Calculated properties

(2×1)-reconstructed Si(100) carrying one F on every dimer atom, etch step (*Si)2SiF2 + Cl(g) → (*Si)SiClF2 + *Si• (Cl• breaking the Si-Si back bond; once the site has reacted with 1 F2), 1.18 nm² cell / r²SCAN+rVV10 (remark: not checked against measurements; the path was followed in a higher electronic state; without the halogen atom's spin-orbit coupling) / ΔE from the separated reactants to the product: -2.13 eV
elementary step CH3OH* → CH3* + OH* on the Ir(211) surface precovered by acetylacetonate (1.6 per nm²), 1.82 nm² cell, acac: acetylacetonate / RPBE//rev-vdW-DF2 (remark: not checked against measurements; the layer has a lower arrangement that the search missed; the search may have missed a lower arrangement of the layer) / reaction energy E_rxn, non-interacting separate adsorbates: -0.89 eV
dissociation step *CHCH(CH)O → *CHCHO + *CH on the (100) facet of Rh / RPBE//rev-vdW-DF2 (remark: not checked against measurements) / reaction energy E_rxn, non-interacting separate adsorbates: -1.53 eV
amorphous SiO2 with 1.4 free OH per nm², ligand transfer O* + Hhfac → O-H* + hfac*, which hands hfac to a top Si atom (originally bonded to 4 O), 1.45 nm² cell / rev-vdW-DF2//r²SCAN+rVV10 (remark: not checked against measurements; another Si also takes a fifth neighbour, which the equation doesn't show; one patch of a glass that a learned potential made; the site is in a strained three-membered ring; the surface is metastable, as it has a lower form) / ΔE_rxn from separated reactants to product, lowest-energy surface structure found: -1.21 eV
CH3CH2I* → CH2CH2I* + H* on Ru(0001) already carrying 9.8 × 10¹⁴ CO/cm², 1.02 nm² cell / RPBE//rev-vdW-DF2 (remark: not checked against measurements; an adsorbed state may be short-lived) / reaction energy E_rxn, non-interacting separate adsorbates: 1.43 eV